DFT results

Formula  Space group  Theory  Remark  Result
V₆Ga₂Al  P1̄, No. 2  r2SCAN  -  C24 1.4 GPa; C25 22.4 GPa; C26 -10.6 GPa; C34 -10.4 GPa; C35 -20.8 GPa; C36 12.9 GPa
Nb2VGe6  C222  r2SCAN  -  C11 286 GPa; C12 60.5 GPa; C13 67.9 GPa; C22 272 GPa; C23 67.8 GPa; C33 355 GPa
BaPd₂S₃  P4₁2₁2, No. 92  r2SCAN  elastically unstable  C11 58.2 GPa; C12 59.4 GPa; C13 47.2 GPa; C33 116 GPa; C44 8.7 GPa; C66 4.4 GPa
BiHP₄O₁₂  P1̄, No. 2  r2SCAN  -  C24 -9.0 GPa; C25 0.2 GPa; C26 -7.8 GPa; C34 -16.5 GPa; C35 -0.5 GPa; C36 -7.8 GPa
C12H34Cl2N4O2P2Pt  P-1  r2SCAN+rVV10  -  C44 8.9 GPa; C55 4.7 GPa; C66 7.7 GPa; C14 2.7 GPa; C15 -2.3 GPa; C16 4.1 GPa
LaZn₆Ga₂  P4/mmm, No. 123  r2SCAN  -  C11 160 GPa; C12 19.8 GPa; C13 69.3 GPa; C33 97.3 GPa; C44 54.9 GPa; C66 40.7 GPa
MnHC₂O₃  P2₁/c, No. 14  r2SCAN  -  C11 76.4 GPa; C12 30.6 GPa; C13 33.0 GPa; C22 115 GPa; C23 42.1 GPa; C33 109 GPa
La3PdAg2In3  P-62m  r2SCAN  -  C11 94.9 GPa; C12 44.9 GPa; C13 61.1 GPa; C33 88.3 GPa; C44 36.0 GPa